Calculated properties

formula  space group  system  functional  remark  result
trigonal tellurium  -  +1.6% uniaxial strain along [11-20], other dimensions held  PET-OMat-S (machine-learned potential)  doubtful: it relaxed to a cell whose proportions differ from the given one's by over 8%  energy relative to the unstrained cell 0.775 meV/atom; uniaxial stress, positive in tension 0.407 GPa
scandium monotelluride (ScTe)  P6₃/mmc  +3% uniaxial strain along [0001]  SCAN  -  energy relative to the unstrained cell 3.651 meV/atom; uniaxial stress, positive in tension 1.578 GPa
rhombohedral tungsten disulfide  -  -1.6% uniaxial strain along [11-20]  PBE+D3(BJ)  -  energy relative to the unstrained cell 3.561 meV/atom; uniaxial stress, positive in tension -4.080 GPa
ScYAl2N4  P2/m  -1.5% biaxial strain in the (010) plane  DFT-PBEsol  -  energy relative to the unstrained cell 7.286 meV/atom; mean in-plane stress, positive in tension -7.344 GPa
MgCd3S4  R3m  +1.6% uniaxial strain along [0001]  DFT-PBEsol  -  energy relative to the unstrained cell 1.218 meV/atom; uniaxial stress, positive in tension 1.123 GPa
SrHfBi₂Sb₂  Aem2  +3% biaxial strain in the (100) plane, other dimensions held  PET-MAD-S 1.6 (machine-learned potential)  -  energy relative to the unstrained cell 20.39 meV/atom; mean in-plane stress, positive in tension 3.353 GPa
VZn₃  Pm3̄m  -1.5% biaxial strain in the (001) plane  SevenNet-0 (machine-learned potential)  -  energy relative to the unstrained cell 2.340 meV/atom; mean in-plane stress, positive in tension -1.851 GPa
niobium arsenide (NbAs)  I4₁md  +2.4% biaxial strain in the (001) plane, other dimensions held  DFT-PBEsol  -  energy relative to the unstrained cell 25.44 meV/atom; mean in-plane stress, positive in tension 9.603 GPa
ZnSnAl₄O₈  C2/m  +1.5% biaxial strain in the (001) plane  DFT-PBEsol  -  energy relative to the unstrained cell 3.872 meV/atom; mean in-plane stress, positive in tension 4.105 GPa
SnSe2  -  sheet, +3% biaxial strain in its plane  DFT-PBE  -  energy relative to the unstrained cell 16.44 meV/atom; mean in-plane stress, positive in tension 1.920 N/m
cesium oxide (Cs₂O)  R3̄m  +4.5% shear strain between [0001] and [1-100]  DFT-PBE  -  energy relative to the unstrained cell 0.048 meV/atom; shear stress 0.008 GPa
CuAu-ordered GaAlAs2  P-4m2  +2% biaxial strain in the (001) plane  DFT-PBE  -  energy relative to the unstrained cell 5.886 meV/atom; mean in-plane stress, positive in tension 1.991 GPa